First-principles data

DFT-HSE06 run on AlGa3Sb2Bi2 (C2) (remark: doubtful: it includes the strain energy of another functional's geometry) finished: excess enthalpy over a mechanical mixture of I-42d Ga2SbBi and I-42d Al2SbBi = 4.266 meV per atom